Computed values

1. decomposition of surface-bound CH₃OH to surface-bound CH₂OH and H on Ir(111) with 7.8 coadsorbed CO per nm², slab area 1.03 × 10⁻¹⁴ cm² per cell: harmonic transition-state theory on RPBE//rev-vdW-DF2 (remark: the layer rearranges into a higher form than its reference, and a lower one may exist; the reactant is unbound in this method, so this means little) log₁₀ of the forward rate constant kf (s⁻¹) at 200 °C 1.0, log₁₀ of the forward rate constant kf (s⁻¹) at 300 °C 3.0, log₁₀ of the forward rate constant kf (s⁻¹) at 400 °C 4.4
2. reaction SiH₃Cl* → SiH₃* + Cl* on Ni-terminated δ-Ni₂Si(100) (axes b < a < c) precovered with 5.7 CO per nm², slab area 1.05 × 10⁻¹⁴ cm² per cell: harmonic transition-state theory on rev-vdW-DF2 (remark: this method missed its lab check on clean surfaces' barriers; the layer rearranges into a higher form than its reference, and a lower one may exist; it may split as it lands; the barrier may be too high, as the path starts above the reactants' lowest state; no saddle was found on the path) log₁₀ of the forward rate constant kf (s⁻¹) at 200 °C 3.7, log₁₀ of the forward rate constant kf (s⁻¹) at 300 °C 5.5, log₁₀ of the forward rate constant kf (s⁻¹) at 400 °C 6.7
3. the reaction COOH* → COH* + O* on Rh(100): harmonic transition-state theory on rev-vdW-DF2 (remark: this method missed its lab check on barriers) log₁₀ of the forward rate constant kf (s⁻¹) at 200 °C 2.7, log₁₀ of the forward rate constant kf (s⁻¹) at 300 °C 4.6, log₁₀ of the forward rate constant kf (s⁻¹) at 400 °C 5.9, log10 of the reverse rate coefficient in s⁻¹ per surface site at 300 °C, for unit coverages of the reacting species 3.0
4. Al(N(CH₃)₂)F₂* decomposition to Al(N(CH₃)₂)F* + F* over the Al/Ru-terminated (110) surface of RuAl: harmonic transition-state theory on rev-vdW-DF2 (remark: this method missed its lab check on barriers) log₁₀ of the forward rate constant kf (s⁻¹) at 200 °C 5.2, log₁₀ of the forward rate constant kf (s⁻¹) at 300 °C 6.7, log₁₀ of the forward rate constant kf (s⁻¹) at 400 °C 7.7, log10 of the reverse rate coefficient in s⁻¹ per surface site at 300 °C, for unit coverages of the reacting species 11.2, base-10 logarithm of the reactive sticking coefficient at 300 °C 0.0
5. reaction Co(iPr-dad)2* → Co(iPr-dad)* + iPr-dad* on Co/Si-terminated CoSi(100) precovered with 20.5 Co per nm², 1.56 nm² cell, iPr-dad: 1,4-diisopropyl-1,4-diazabutadiene: harmonic transition-state theory on RPBE//rev-vdW-DF2 (remark: may include the slab's own magnetism; the barrier may be far too high, as the path may not begin at the reactant's lowest pose; the surface itself rearranges; DFT didn't follow the whole path; may be too fast, as any rise to the separated fragments isn't counted) log₁₀ of the forward rate constant kf (s⁻¹) at 200 °C -14.2, log₁₀ of the forward rate constant kf (s⁻¹) at 300 °C -9.5, log₁₀ of the forward rate constant kf (s⁻¹) at 400 °C -6.2
6. MoF₅(ads) → MoF₄(ads) + F(ads) on Mo(110) at a H precoverage of 10.7 nm⁻², slab area 1.12 × 10⁻¹⁴ cm² per cell: harmonic transition-state theory on RPBE//rev-vdW-DF2 (remark: an adsorbed state may be short-lived; may be too fast, as any rise to the separated fragments isn't counted) log₁₀ of the forward rate constant kf (s⁻¹) at 200 °C 11.8, log₁₀ of the forward rate constant kf (s⁻¹) at 300 °C 12.0, log₁₀ of the forward rate constant kf (s⁻¹) at 400 °C 12.1
7. Al(CH₃)₃Br* + ZrBr₃* → Al(CH₃)₂Br* + Zr(CH₃)Br₃* over Al-terminated ZrAl₃(110) in the D0_23 structure: harmonic transition-state theory on optB88-vdW//rev-vdW-DF2 (remark: the same calculation in rev-vdW-DF2 missed its lab check on barriers; the saddle is only one stage's, and another may be higher; DFT didn't follow the whole path) 200 °C forward rate constant per site at unit coverages, log10(k/s⁻¹) 9.1, 300 °C forward rate constant per site at unit coverages, log10(k/s⁻¹) 9.5, 400 °C forward rate constant per site at unit coverages, log10(k/s⁻¹) 9.7, log10 of the reverse rate coefficient in s⁻¹ per surface site at 300 °C, for unit coverages of the reacting species 3.8
8. SiH₂Cl₂* → SiHCl₂* + H* over Si-terminated CoSi₂(111) in the presence of 1.8 PF₃ per nm², slab area 1.12 × 10⁻¹⁴ cm² per cell: harmonic transition-state theory on RPBE//rev-vdW-DF2 (remark: the reactant is unbound in this method, so this means little) log₁₀ of the forward rate constant kf (s⁻¹) at 200 °C 5.8, log₁₀ of the forward rate constant kf (s⁻¹) at 300 °C 6.9, log₁₀ of the forward rate constant kf (s⁻¹) at 400 °C 7.7